- tetragonal WSi2 in I4/mmm: SevenNet-l3i5 (machine-learned potential) ΔE$_f$ -0.36 eV/atom; vs measured: formation enthalpy -91.8 kJ/mol, or -0.317 eV/atom
- WMoN in I$\bar{4}$m2, (100) facet, slab thickness = 8.5 Å: PBE (remark: doubtful: it includes the strain energy of another functional's geometry) surface energy 1.89 J m⁻²